Computed values

r2SCAN+rVV10 run on CoPt2 (001) [I41/amd, #141], 22.9 Å film finished: density of states within about 0.2 eV of the Fermi level = 0.870 states/eV per atom, spin polarisation near the Fermi level = -42.22 %, largest spin moment on one atom = 2.320 μB
r2SCAN meta-GGA run on AsHfRh, (10-10)-oriented slab, about 11 Å thick (on the ordered crystal's own axes) finished: work function = 3.68 eV
r2SCAN+rVV10 run on Cu2MnS4Si [I-42m, #121], neutral missing Si atom (VSi), 32-atom cell, from the pure elements finished: formation energy = 3.90 eV
PET-OMat-S (machine-learned potential) run on Ga2LaY [P4/mmm, #123] finished: lowest optical phonon at the zone centre (negative if imaginary) = 77.29 cm⁻¹
HSE06 hybrid DFT run on ordered Mg0.5Cd0.5Se [P-4m2, #115], S substitutional on Se (SSe), 1 in 16 finished: calculated widest gap near the Fermi level = 2.457 eV, calculated gap between filled and empty levels = 2.457 eV
r2SCAN meta-GGA run on CdZr (110) [P4/nmm, #129], 4.3 Å film finished: mean distance to the nearest neighbour = 3.019 Å, distance between the film's outermost nuclei = 2.224 Å, shortest distance between two atoms = 2.965 Å
DFT (PBEsol) run on C2La6N [C2/m, #12] finished: shortest distance between two atoms = 2.501 Å
DFT (PBEsol) run on Cl4I2TeTl2 [I4/m, #87] finished: volume = 31.7 Å³/atom
r2SCAN-L run on MnSe [R-3m] (remark: not the ground state) finished: density of states within about 0.4 eV of the Fermi level = 0.576 states/eV per atom, spin polarisation near the Fermi level = 12.32 %, largest spin moment on one atom = 4.086 μB
rVV10 run on AlAsGa2Sb2 [C222, #21] finished: calculated gap between filled and empty levels = 0.096 eV
r2SCAN meta-GGA run on RbKTlFeO4 [I-4] (remark: not the ground state) finished: density = 5.155 g/cm³, mean distance to the nearest neighbour = 2.142 Å, lattice constant a = 6.034 Å, lattice constant c = 7.940 Å, mean distance from K to its 4 nearest neighbours = 2.814 Å, mean distance from Rb to its 4 nearest neighbours = 2.762 Å
PET-OMat-S (machine-learned potential) run on Al3Cu2Mo [Imm2, #44] finished: elastic Debye temperature = 421.0 K